{"formula": "amorphous In-Ga-Zn oxide (In:Ga:Zn = 1:1:4)", "case": "O atom (bonded to 2 Ga and 1 Zn; 3.16 Å from the defect) at an O vacancy (charge +2; the missing O was bonded to 1 Ga and 2 Zn; nearest metals Zn at 2.1 Å, Zn at 2.3 Å, Ga at 2.9 Å, Zn at 3.1 Å and Zn at 3.2 Å)", "xc": "DFT-r2SCAN", "remark": "not checked against measurements; a learned potential made the glass; without the cell's charged background, about 0.2 eV higher per unit of positive charge; with the core hole its sign may differ", "initial-state O 1s binding-energy shift (relative to its element's mean in the defect-free film) [eV]": 0.64, "initial-state O 1s binding-energy shift (relative to the same atom without the defect) [eV]": 0.30}
{"formula": "amorphous In-Ga-Zn-O (In:Ga:Zn = 1:2:1)", "case": "O atom (bonded to 2 Ga and 1 Zn; 3.70 Å from the defect) at interstitial H (charge +1; as a hydroxyl; nearest metals In at 2.6 Å, Zn at 2.7 Å, In at 2.8 Å, Zn at 2.9 Å and In at 3.0 Å)", "xc": "DFT-r2SCAN", "remark": "not checked against measurements; a learned potential made the glass; without the cell's charged background, about 0.2 eV higher per unit of positive charge; with the core hole its sign may differ", "initial-state O 1s binding-energy shift (relative to its element's mean in the defect-free film) [eV]": 0.26, "initial-state O 1s binding-energy shift (relative to the same atom without the defect) [eV]": 0.04}
{"formula": "amorphous InGaO_x (In/Ga = 1/2)", "case": "O atom (bonded to 2 In and 1 Ga; 3.61 Å from the defect) at interstitial H (charge -1; as a hydroxyl; nearest metals Ga at 2.5 Å, Ga at 2.6 Å, In at 2.8 Å, In at 3.0 Å and In at 3.1 Å)", "xc": "DFT-r2SCAN", "remark": "not checked against measurements; a learned potential made the glass; metals trap two of the electrons, and in HSE06 such forms are almost never as stable as charge +1; includes a lasting rearrangement of the glass; without the cell's charged background, about 0.2 eV higher per unit of positive charge; with the core hole its sign may differ", "initial-state O 1s binding-energy shift (relative to its element's mean in the defect-free film) [eV]": -0.14, "initial-state O 1s binding-energy shift (relative to the same atom without the defect) [eV]": -0.09}
{"formula": "amorphous GaZnO_x (Ga/Zn = 2/1)", "case": "O atom (bonded to 3 Ga; 3.33 Å from the defect) at interstitial H (charge +1; as a hydroxyl; nearest metals Ga at 2.4 Å, Zn at 2.5 Å, Ga at 2.6 Å, Ga at 3.0 Å and Ga at 3.1 Å)", "xc": "DFT-r2SCAN", "remark": "not checked against measurements; a learned potential made the glass; without the cell's charged background, about 0.2 eV higher per unit of positive charge; with the core hole its sign may differ", "initial-state O 1s binding-energy shift (relative to its element's mean in the defect-free film) [eV]": 0.35, "initial-state O 1s binding-energy shift (relative to the same atom without the defect) [eV]": 0.05}
{"formula": "amorphous In-Ga-Zn-O (In:Ga:Zn = 5:1:6)", "case": "O atom (bonded to 3 In and 1 Zn; 3.81 Å from the defect) at an O vacancy holding one H (charge -1; as H on metal; the missing O was bonded to 2 In and 1 Ga; nearest metals Ga at 1.6 Å, In at 1.7 Å, In at 2.4 Å, Zn at 3.3 Å and Zn at 3.7 Å)", "xc": "DFT-r2SCAN", "remark": "not checked against measurements; a learned potential made the glass; it may ionize in a larger cell; metals trap two of the electrons, and in HSE06 such forms are almost never as stable as charge +1; without the cell's charged background, about 0.2 eV higher per unit of positive charge; with the core hole its sign may differ", "initial-state O 1s binding-energy shift (relative to its element's mean in the defect-free film) [eV]": 0.18, "initial-state O 1s binding-energy shift (relative to the same atom without the defect) [eV]": 0.03}
{"formula": "amorphous In-Zn oxide (In:Zn = 1:5)", "case": "O atom (bonded to 4 Zn; 3.50 Å from the defect) at an O vacancy (charge +2; the missing O was bonded to 4 Zn; nearest metals Zn at 1.9 Å, Zn at 1.9 Å, Zn at 2.1 Å, Zn at 2.3 Å and Zn at 3.4 Å)", "xc": "DFT-r2SCAN", "remark": "not checked against measurements; a learned potential made the glass; includes a lasting rearrangement of the glass; without the cell's charged background, about 0.2 eV higher per unit of positive charge; with the core hole its sign may differ", "initial-state O 1s binding-energy shift (relative to its element's mean in the defect-free film) [eV]": 0.04, "initial-state O 1s binding-energy shift (relative to the same atom without the defect) [eV]": -0.01}
{"formula": "amorphous In-Ga-Zn-O (In:Ga:Zn = 2:3:1)", "case": "O atom (of a hydroxyl; neighbours Ga at 1.93 Å (which has 5 O), In at 2.14 Å (6 O); H at 0.977 Å; 0.98 Å from the defect) at interstitial H (charge -1; as a hydroxyl; nearest metals In at 2.6 Å, Ga at 2.6 Å, In at 2.7 Å, Ga at 2.8 Å and In at 2.8 Å)", "xc": "DFT-r2SCAN", "remark": "not checked against measurements; a learned potential made the glass; metals trap two of the electrons, and in HSE06 such forms are almost never as stable as charge +1; includes a lasting rearrangement of the glass; without the cell's charged background, about 0.2 eV higher per unit of positive charge; with the core hole its sign may differ", "initial-state O 1s binding-energy shift (relative to its element's mean in the defect-free film) [eV]": -0.25, "initial-state O 1s binding-energy shift (relative to the same atom without the defect) [eV]": -0.47}
{"formula": "amorphous GaZnO_x (Ga/Zn = 5/1)", "case": "O atom (bonded to 2 Ga and 1 Zn; 3.22 Å from the defect) at an O vacancy (charge +2; the missing O was bonded to 2 Ga and 2 Zn; nearest metals Ga at 2.2 Å, Ga at 2.4 Å, Zn at 2.5 Å, Zn at 2.8 Å and Ga at 3.4 Å)", "xc": "DFT-r2SCAN", "remark": "not checked against measurements; a learned potential made the glass; without the cell's charged background, about 0.2 eV higher per unit of positive charge; with the core hole its sign may differ", "initial-state O 1s binding-energy shift (relative to its element's mean in the defect-free film) [eV]": -0.41, "initial-state O 1s binding-energy shift (relative to the same atom without the defect) [eV]": 0.24}
{"formula": "amorphous In-Ga-Zn-O (In:Ga:Zn = 3:1:1)", "case": "O atom (bonded to 2 In, 1 Ga and 1 Zn; 2.62 Å from the defect) at an O vacancy holding two H (charge +2; as one H on metal and a hydroxyl; the missing O was bonded to 1 In and 2 Ga; nearest metals Ga at 1.9 Å, Ga at 2.2 Å, In at 2.8 Å, In at 3.4 Å and In at 3.5 Å)", "xc": "DFT-r2SCAN", "remark": "not checked against measurements; a learned potential made the glass; without the cell's charged background, about 0.2 eV higher per unit of positive charge; with the core hole its sign may differ", "initial-state O 1s binding-energy shift (relative to its element's mean in the defect-free film) [eV]": -0.54, "initial-state O 1s binding-energy shift (relative to the same atom without the defect) [eV]": -0.16}
{"formula": "amorphous In-Zn oxide (In:Zn = 1:2)", "case": "O atom (neighbours Zn at 1.91 Å (which has 4 O), Zn at 1.98 Å (5 O), In at 2.06 Å (3 O); 1.89 Å from the defect) at an O vacancy with one H 4.2 Å away (charge -1; as H on metal; the missing O was bonded to 2 In and 2 Zn; the metals nearest to the vacant site are In at 1.6 Å, Zn at 2.0 Å, Zn at 2.5 Å, In at 3.1 Å and Zn at 3.3 Å)", "xc": "DFT-r2SCAN", "remark": "not checked against measurements; a learned potential made the glass; it may ionize in a larger cell; metals trap two of the electrons, and in HSE06 such forms are almost never as stable as charge +1; without the cell's charged background, about 0.2 eV higher per unit of positive charge; with the core hole its sign may differ", "initial-state O 1s binding-energy shift (relative to its element's mean in the defect-free film) [eV]": -0.87, "initial-state O 1s binding-energy shift (relative to the same atom without the defect) [eV]": -0.71}
{"formula": "a-InGaZnO4 (cooling rate 3 K/ps)", "case": "O atom (bonded to 1 In and 2 Ga; to 2 In and 2 Ga without the defect; 3.31 Å from the defect) at an O vacancy (charge +2; the missing O was bonded to 3 Ga; nearest metals Ga at 1.6 Å, Ga at 2.1 Å, Ga at 2.7 Å, Ga at 2.7 Å and In at 3.2 Å)", "xc": "DFT-r2SCAN", "remark": "not checked against measurements; a learned potential made the glass; includes a lasting rearrangement of the glass; without the cell's charged background, about 0.2 eV higher per unit of positive charge; with the core hole its sign may differ", "initial-state O 1s binding-energy shift (relative to its element's mean in the defect-free film) [eV]": 0.66, "initial-state O 1s binding-energy shift (relative to the same atom without the defect) [eV]": -0.06}
{"formula": "amorphous In-Zn oxide (In:Zn = 5:1)", "case": "O atom (bonded to 4 In; 2.50 Å from the defect) at an O vacancy (charge +2; the missing O was bonded to 4 In; nearest metals In at 2.0 Å, In at 2.5 Å, In at 2.9 Å, In at 3.0 Å and Zn at 3.2 Å)", "xc": "DFT-r2SCAN", "remark": "not checked against measurements; a learned potential made the glass; includes a lasting rearrangement of the glass; without the cell's charged background, about 0.2 eV higher per unit of positive charge; with the core hole its sign may differ", "initial-state O 1s binding-energy shift (relative to its element's mean in the defect-free film) [eV]": 0.45, "initial-state O 1s binding-energy shift (relative to the same atom without the defect) [eV]": 0.41}
{"formula": "amorphous In-Ga-Zn-O (In:Ga:Zn = 1:4:1)", "case": "O atom (bonded to 3 Ga; 2.82 Å from the defect) at an O vacancy (charge 0; the missing O was bonded to 2 Ga and 1 Zn; nearest metals Ga at 1.5 Å, Ga at 1.6 Å, Zn at 2.7 Å, Ga at 3.0 Å and Ga at 3.5 Å)", "xc": "DFT-r2SCAN", "remark": "not checked against measurements; a learned potential made the glass; with the core hole its sign may differ", "initial-state O 1s binding-energy shift (relative to its element's mean in the defect-free film) [eV]": 0.53, "initial-state O 1s binding-energy shift (relative to the same atom without the defect) [eV]": 0.09}
{"formula": "amorphous In-Zn oxide (In:Zn = 1:1)", "case": "O atom (of a hydroxyl; neighbours Zn at 2.04 Å (which has 4 O), Zn at 2.12 Å (4 O), In at 2.36 Å (5 O); H at 0.974 Å; 0.97 Å from the defect) at interstitial H (charge -1; as a hydroxyl; nearest metals Zn at 2.3 Å, Zn at 2.5 Å, In at 2.8 Å, Zn at 3.3 Å and In at 3.3 Å)", "xc": "DFT-r2SCAN", "remark": "not checked against measurements; a learned potential made the glass; it may ionize in a larger cell; metals trap two of the electrons, and in HSE06 such forms are almost never as stable as charge +1; without the cell's charged background, about 0.2 eV higher per unit of positive charge; with the core hole its sign may differ", "initial-state O 1s binding-energy shift (relative to its element's mean in the defect-free film) [eV]": 0.85, "initial-state O 1s binding-energy shift (relative to the same atom without the defect) [eV]": 0.90}
{"formula": "glassy In2O3", "case": "O atom (bonded to 3 In; to 4 In without the defect; 3.11 Å from the defect) at interstitial H (charge -1; as a hydroxyl; nearest metals In at 2.5 Å, In at 2.6 Å, In at 2.8 Å, In at 2.9 Å and In at 3.3 Å)", "xc": "DFT-r2SCAN", "remark": "not checked against measurements; a learned potential made the glass; it may ionize in a larger cell; metals trap two of the electrons, and in HSE06 such forms are almost never as stable as charge +1; without the cell's charged background, about 0.2 eV higher per unit of positive charge; with the core hole its sign may differ", "initial-state O 1s binding-energy shift (relative to its element's mean in the defect-free film) [eV]": 0.03, "initial-state O 1s binding-energy shift (relative to the same atom without the defect) [eV]": -0.18}
{"formula": "amorphous In-Ga-Zn oxide (In:Ga:Zn = 3:2:1)", "case": "O atom (bonded to 1 In and 2 Ga; 2.80 Å from the defect) at an O vacancy holding two H (charge +2; as one H on metal and a hydroxyl; the missing O was bonded to 3 In and 1 Ga; nearest metals In at 2.1 Å, In at 2.2 Å, Ga at 2.4 Å, In at 2.4 Å and Ga at 3.7 Å)", "xc": "DFT-r2SCAN", "remark": "not checked against measurements; a learned potential made the glass; without the cell's charged background, about 0.2 eV higher per unit of positive charge; with the core hole its sign may differ", "initial-state O 1s binding-energy shift (relative to its element's mean in the defect-free film) [eV]": -0.87, "initial-state O 1s binding-energy shift (relative to the same atom without the defect) [eV]": -0.28}